According to r2SCAN+U, Pb2V5O12 (P2/c) has a field gradient Vzz (Pb) of -13.4 ×10²¹ V/m² and a field gradient's asymmetry (Pb) of 0.49.

At the r2SCAN with spin–orbit coupling level, Zn4BeS5 (I-4m2) shows a valence spin splitting of 0.00 meV and a conduction spin splitting of 0.00 meV.

According to r²SCAN, BaNb2O3(PO4)2 (R-3c) has a hole mass (in the ab plane) of 8.8 m_e and a hole mass (along c) of 8.2 m_e.

At the r2SCAN+rVV10 level, Tl2ZrI2Br4 (C2/m) shows a field gradient Vzz (I) of 14.6 ×10²¹ V/m², a field gradient's asymmetry (I) of 0.08, a quadrupole coupling size (I) of 243 MHz, a highest NQR line (I) of 72.8 MHz, a field gradient Vzz (Br) of 8.51 ×10²¹ V/m² and a field gradient's asymmetry (Br) of 0.28.

According to r²SCAN, Ni5CuGa4 (P4/mmm) has a mean Bader charge (Ni) of -0.28 e, a mean Bader charge (Cu) of 0.00 e and a mean Bader charge (Ga) of 0.36 e.

According to r²SCAN, Sc4BiSe2 (Cmcm) has a states at the Fermi level per eV per atom of its element (Sc 3d) of 0.85, a states at the Fermi level per eV per atom of its element (Bi 6s) of 0.005, a states at the Fermi level per eV per atom of its element (Bi 6p) of 0.063 and a states at the Fermi level per eV per atom of its element (Se 4p) of 0.035.

At the r²SCAN level, Sc4Pd7Ga6 (Im-3m) shows a nearest neighbours (Pd–Ga) of 2.57 Å and a nearest neighbours (Sc–Pd) of 2.92 Å.

At the r²SCAN level, ScFeCo (Imma) shows a site moments (Sc) of -0.54 μB, a site moments (Fe) of 2.65 μB and a site moments (Co) of 1.65 μB.